When Ru(0001) with adsorbed CHCOH is calculated with optB88-vdW//rev-vdW-DF2 (remark: the same calculation in rev-vdW-DF2 missed its lab check on binding energies), the free energy of adsorption with harmonic vibrational contributions at 200 °C and 10 Pa is -2.13 eV, the free energy of adsorption with harmonic vibrational contributions at 300 °C and 10 Pa is -1.86 eV and the free energy of adsorption with harmonic vibrational contributions at 400 °C and 10 Pa is -1.58 eV.
We ran RPBE//rev-vdW-DF2 on SiO(ads) on RuAl(100) with Al termination (remark: the same calculation in rev-vdW-DF2 missed its lab check on binding energies) and found that its free energy of adsorption with harmonic vibrational contributions at 200 °C and 10 Pa is -0.84 eV, its free energy of adsorption with harmonic vibrational contributions at 300 °C and 10 Pa is -0.59 eV and its free energy of adsorption with harmonic vibrational contributions at 400 °C and 10 Pa is -0.34 eV.
When Al(CH3CH(CH2)CH3)Br2 adsorbed on Al/Sc-terminated Al3Sc(111) is calculated with optB88-vdW//rev-vdW-DF2 (remark: the same calculation in rev-vdW-DF2 missed its lab check on binding energies), the free energy of adsorption with harmonic vibrational contributions at 200 °C and 10 Pa is -0.82 eV, the free energy of adsorption with harmonic vibrational contributions at 300 °C and 10 Pa is -0.54 eV and the free energy of adsorption with harmonic vibrational contributions at 400 °C and 10 Pa is -0.26 eV.
When SiClI3/CoSi(100) with mixed Co/Si termination is calculated with RPBE//rev-vdW-DF2 (remark: the same calculation in rev-vdW-DF2 missed its lab check on binding energies; an adsorbate has partly split), the free energy of adsorption with harmonic vibrational contributions at 200 °C and 10 Pa is 0.11 eV, the free energy of adsorption with harmonic vibrational contributions at 300 °C and 10 Pa is 0.38 eV and the free energy of adsorption with harmonic vibrational contributions at 400 °C and 10 Pa is 0.64 eV.
When C2H6 adsorbed on Al/Co-terminated CoAl(110) is calculated with optB88-vdW//rev-vdW-DF2 (remark: the same calculation in rev-vdW-DF2 missed its lab check on binding energies), the free energy of adsorption with harmonic vibrational contributions at 200 °C and 10 Pa is 0.67 eV, the free energy of adsorption with harmonic vibrational contributions at 300 °C and 10 Pa is 0.86 eV and the free energy of adsorption with harmonic vibrational contributions at 400 °C and 10 Pa is 1.04 eV.
We ran rev-vdW-DF2 on AlH(CH3)Cl adsorbed on Al-terminated θ-CuAl2(001) (remark: this method missed its lab check on binding energies) and found that its free energy of adsorption with harmonic vibrational contributions at 200 °C and 10 Pa is -0.40 eV, its free energy of adsorption with harmonic vibrational contributions at 300 °C and 10 Pa is -0.14 eV and its free energy of adsorption with harmonic vibrational contributions at 400 °C and 10 Pa is 0.13 eV.
We ran rev-vdW-DF2 on MoO2Cl(ads) on Mo5Si3(110) with Si termination (remark: this method missed its lab check on binding energies) and found that its free energy of adsorption with harmonic vibrational contributions at 200 °C and 10 Pa is -2.57 eV, its free energy of adsorption with harmonic vibrational contributions at 300 °C and 10 Pa is -2.26 eV and its free energy of adsorption with harmonic vibrational contributions at 400 °C and 10 Pa is -1.95 eV.
We ran r2SCAN+rVV10//rev-vdW-DF2 on Mo(111) with adsorbed CH3Br (remark: the same calculation in rev-vdW-DF2 missed its lab check on binding energies) and found that its free energy of adsorption with harmonic vibrational contributions at 200 °C and 10 Pa is 0.18 eV, its free energy of adsorption with harmonic vibrational contributions at 300 °C and 10 Pa is 0.39 eV and its free energy of adsorption with harmonic vibrational contributions at 400 °C and 10 Pa is 0.60 eV.
When SiCl3CH3/NiSi(111) with mixed Ni/Si termination is calculated with r2SCAN+rVV10//rev-vdW-DF2 (remark: the same calculation in rev-vdW-DF2 missed its lab check on binding energies), the free energy of adsorption with harmonic vibrational contributions at 200 °C and 10 Pa is 0.74 eV, the free energy of adsorption with harmonic vibrational contributions at 300 °C and 10 Pa is 0.97 eV and the free energy of adsorption with harmonic vibrational contributions at 400 °C and 10 Pa is 1.21 eV.
We ran rev-vdW-DF2 on CH3CH2CH3 on Si-terminated C54-TiSi2(111) (remark: this method missed its lab check on binding energies) and found that its free energy of adsorption with harmonic vibrational contributions at 200 °C and 10 Pa is 0.77 eV, its free energy of adsorption with harmonic vibrational contributions at 300 °C and 10 Pa is 0.98 eV and its free energy of adsorption with harmonic vibrational contributions at 400 °C and 10 Pa is 1.18 eV.
When SiH3Cl adsorbed on the Si-terminated (10-11) surface of hexagonal MoSi2 is calculated with rev-vdW-DF2 (remark: this method missed its lab check on binding energies), the free energy of adsorption with harmonic vibrational contributions at 200 °C and 10 Pa is 0.73 eV, the free energy of adsorption with harmonic vibrational contributions at 300 °C and 10 Pa is 0.94 eV and the free energy of adsorption with harmonic vibrational contributions at 400 °C and 10 Pa is 1.14 eV.
We ran optB88-vdW//rev-vdW-DF2 on CF2O adsorbed on W(110) (remark: the same calculation in rev-vdW-DF2 missed its lab check on binding energies; some starts fell apart, so it may be short-lived) and found that its free energy of adsorption with harmonic vibrational contributions at 200 °C and 10 Pa is -0.14 eV, its free energy of adsorption with harmonic vibrational contributions at 300 °C and 10 Pa is 0.12 eV and its free energy of adsorption with harmonic vibrational contributions at 400 °C and 10 Pa is 0.37 eV.
We ran r2SCAN+rVV10//rev-vdW-DF2 on SiF4(ads) on CoSi2(111) with Si termination (remark: the same calculation in rev-vdW-DF2 missed its lab check on binding energies) and found that its free energy of adsorption with harmonic vibrational contributions at 200 °C and 10 Pa is 0.83 eV, its free energy of adsorption with harmonic vibrational contributions at 300 °C and 10 Pa is 1.03 eV and its free energy of adsorption with harmonic vibrational contributions at 400 °C and 10 Pa is 1.24 eV.
We ran r2SCAN+rVV10//rev-vdW-DF2 on C2H6 bound to the (001) face of β-Mo2N terminated by both molybdenum and nitrogen (remark: the same calculation in rev-vdW-DF2 missed its lab check on binding energies) and found that its free energy of adsorption with harmonic vibrational contributions at 200 °C and 10 Pa is 0.59 eV, its free energy of adsorption with harmonic vibrational contributions at 300 °C and 10 Pa is 0.79 eV and its free energy of adsorption with harmonic vibrational contributions at 400 °C and 10 Pa is 1.00 eV.
When SiH3N(CH3)2 adsorbed on Si-terminated PtSi(011) (axes b < a < c) is calculated with optB88-vdW//rev-vdW-DF2 (remark: the same calculation in rev-vdW-DF2 missed its lab check on binding energies), the free energy of adsorption with harmonic vibrational contributions at 200 °C and 10 Pa is -0.01 eV, the free energy of adsorption with harmonic vibrational contributions at 300 °C and 10 Pa is 0.27 eV and the free energy of adsorption with harmonic vibrational contributions at 400 °C and 10 Pa is 0.54 eV.
We ran rev-vdW-DF2 on CO2 adsorbed on Al/Rh-terminated RhAl(110) (remark: this method missed its lab check on binding energies) and found that its free energy of adsorption with harmonic vibrational contributions at 200 °C and 10 Pa is 0.67 eV, its free energy of adsorption with harmonic vibrational contributions at 300 °C and 10 Pa is 0.92 eV and its free energy of adsorption with harmonic vibrational contributions at 400 °C and 10 Pa is 1.16 eV.
We ran r2SCAN+rVV10//rev-vdW-DF2 on SiCl3F* on Si-terminated t-WSi2(112) (remark: the same calculation in rev-vdW-DF2 missed its lab check on binding energies) and found that its free energy of adsorption with harmonic vibrational contributions at 200 °C and 10 Pa is 0.80 eV, its free energy of adsorption with harmonic vibrational contributions at 300 °C and 10 Pa is 1.04 eV and its free energy of adsorption with harmonic vibrational contributions at 400 °C and 10 Pa is 1.27 eV.
When SiH3CH3 on Si-terminated MnP-type RhSi(011), axes b < a < c is calculated with optB88-vdW//rev-vdW-DF2 (remark: the same calculation in rev-vdW-DF2 missed its lab check on binding energies), the free energy of adsorption with harmonic vibrational contributions at 200 °C and 10 Pa is 0.66 eV, the free energy of adsorption with harmonic vibrational contributions at 300 °C and 10 Pa is 0.89 eV and the free energy of adsorption with harmonic vibrational contributions at 400 °C and 10 Pa is 1.11 eV.
We ran optB88-vdW//rev-vdW-DF2 on SiH4 adsorbed on Si/Ti-terminated Ti5Si3(0001) (remark: the same calculation in rev-vdW-DF2 missed its lab check on binding energies; the program warned about an electronic state) and found that its free energy of adsorption with harmonic vibrational contributions at 200 °C and 10 Pa is -1.09 eV, its free energy of adsorption with harmonic vibrational contributions at 300 °C and 10 Pa is -0.85 eV and its free energy of adsorption with harmonic vibrational contributions at 400 °C and 10 Pa is -0.60 eV.
We ran rev-vdW-DF2 on Al(Me-amd)(CH3)2 adsorbed on Ni(111) (Me-amd: N,N'-dimethylacetamidinate) (remark: this method missed its lab check on binding energies) and found that its free energy of adsorption with harmonic vibrational contributions at 200 °C and 10 Pa is -0.13 eV, its free energy of adsorption with harmonic vibrational contributions at 300 °C and 10 Pa is 0.21 eV and its free energy of adsorption with harmonic vibrational contributions at 400 °C and 10 Pa is 0.55 eV.
When NO/IrAl(110) with mixed Al/Ir termination is calculated with r2SCAN+rVV10//rev-vdW-DF2 (remark: the same calculation in rev-vdW-DF2 missed its lab check on binding energies), the free energy of adsorption with harmonic vibrational contributions at 200 °C and 10 Pa is -0.83 eV, the free energy of adsorption with harmonic vibrational contributions at 300 °C and 10 Pa is -0.59 eV and the free energy of adsorption with harmonic vibrational contributions at 400 °C and 10 Pa is -0.35 eV.
When adsorbed H2 on Sc–Si-terminated ScSi(010) (lattice constants ordered c < a < b) is calculated with rev-vdW-DF2 (remark: this method missed its lab check on binding energies), the free energy of adsorption with harmonic vibrational contributions at 200 °C and 10 Pa is 0.67 eV, the free energy of adsorption with harmonic vibrational contributions at 300 °C and 10 Pa is 0.84 eV and the free energy of adsorption with harmonic vibrational contributions at 400 °C and 10 Pa is 1.01 eV.
We ran optB88-vdW//rev-vdW-DF2 on Ir(111) with adsorbed CH3CH2OH (remark: the same calculation in rev-vdW-DF2 missed its lab check on binding energies) and found that its free energy of adsorption with harmonic vibrational contributions at 200 °C and 10 Pa is 0.41 eV, its free energy of adsorption with harmonic vibrational contributions at 300 °C and 10 Pa is 0.65 eV and its free energy of adsorption with harmonic vibrational contributions at 400 °C and 10 Pa is 0.89 eV.
We ran rev-vdW-DF2 on SiI3OC(CH3)(CHC(CH3)(O)) adsorbed on the Si termination of IrSi(011) (unit cell with b < a < c) (remark: this method missed its lab check on binding energies; a lower, chelated state may have been missed) and found that its free energy of adsorption with harmonic vibrational contributions at 200 °C and 10 Pa is -0.95 eV, its free energy of adsorption with harmonic vibrational contributions at 300 °C and 10 Pa is -0.63 eV and its free energy of adsorption with harmonic vibrational contributions at 400 °C and 10 Pa is -0.30 eV.